Computed values

[MACE-MPA-0 (machine-learned potential)] ZrNb3C3 in R3m: elastic stiffness coefficient c44 = 12.63 GPa, Poisson's ratio (Voigt–Reuss–Hill average) = 0.397